1. GaAlSb₂ (No. 12), neutral point defect Hᵢ, 32 atoms per supercell, pure elements as reference: PBE+D3 (remark: doubtful: it includes the strain energy of another functional's geometry) formation energy 0.7 eV
2. NaScSTe (R3m): BLYP volume 26 Å³/atom
3. rock-salt CsCl (Fm-3m), (001) surface, 13.8 Å film: PBEsol+D3(BJ) electron affinity 1.0 eV
4. ScBiSb₂Te₆, freestanding sheet: DFT-r2SCAN lattice constant a 4.274 Å, lattice constant b 7.497 Å, height between the outermost atoms 7.352 Å
5. YTaSe₃S₃ (No. 6): DFT-r2SCAN (remark: doubtful: it includes the strain energy of another functional's geometry) energy of mixing from YTaS6 and YTaSe6 in the Pm structure 20.48 meV/atom
6. LaY2LuO6 (P3m1), neutral La-on-Y antisite (4-fold site), 30-atom cell: DFT-HSE06 calculated widest gap near the Fermi level 5.396 eV, calculated gap between filled and empty levels 5.396 eV
7. HfMoN₂ (No. 187), (112̄0) surface plane, 8.9 Å thick layer: DFT-r2SCAN density of states within about 0.2 eV of the Fermi level 0.578 states/eV per atom
8. CaZn4Cu (Cmmm): MACE-MPA-0 (machine-learned potential) shear modulus (Hill average) 33.92 GPa, Young's modulus (Hill average) 85.92 GPa, highest zone-centre vibration of the computed cell 195.4 cm⁻¹, energy of mixing from CaCu5 and CaZn5 in the P6/mmm structure -21.69 meV/atom, Poisson's ratio (Hill average) 0.267, longitudinal speed of sound in a polycrystal 4.268 km/s
9. luzonite-type In₃GaAs₄ (No. 215), neutral point defect V(In), 32-atom supercell: HSE03 largest spin moment on one atom 0.218 μB
10. Al₅GaN₄As₂ (No. 157): DFT-PBEsol formation energy -0.7 eV/atom
11. Cd2Hg2Se3Te (Pm), neutral Hg vacancy (next to 3 Se and 1 Te), 32-atom cell, from the pure elements: MACE-MPA-0+D3(BJ) (machine-learned potential) formation energy 0.9 eV
12. TaZrS₄ (No. 10): vdW-DF-cx formation energy -1.5 eV/atom
13. orthorhombic NiGe (No. 62), (1 0 0) surface plane, 5.3 Å thick layer: DFT (LDA) density of states within about 0.2 eV of the Fermi level 0.659 states/eV per atom
14. CsCl-type NiMn, (1 1 0) surface plane, 8.1 Å thick layer: DFT-PBEsol magnetic moment 2.1 μB/atom
15. Pt2GeSi, (010) film, about 12 Å thick (on the ordered crystal's own axes), with Sn for the outermost Ge: DFT-PBEsol work function 4.5 eV
16. Zn₂SnGeN₄ (No. 7): PBE0@PBE calculated band gap 2.7 eV